First-principles data

We ran HSE06 on a (10-12)-oriented Ba3Cr2MoO9 surface [#194] (terminated by Ba (out of BaO2) over a half-occupied layer of Ba, 2 O (out of BaO2) and Cr, from the bulk band edges) and found that its E_vac − E_VBM is 4.28 eV.

We ran r2SCAN+U on the (001) surface of Mg4VO5 [I4/m] (ending in Mg4VO5 over Mg4VO5, from the bulk band edges) and found that its E_vac − E_VBM is 2.41 eV.